hafnium carbide Hf₂C (Fd3̄m, No. 227) / PET-OMAD-S (machine-learned potential) / energy of formation -0.71 eV/atom